Calculated properties

Li4CoFe3O8 in P1 was studied in r²SCAN+U, where its maximum on-site magnetic moment equals 3.71 μ_B, its μ_0M_s equals 0.07 T and its energetic preference for ferromagnetism over the lowest-lying alternative ordering equals -237 meV per magnetic atom.
LaY2C6 in C2/m was studied in r²SCAN, where its formation energy per atom equals -0.34 eV per atom.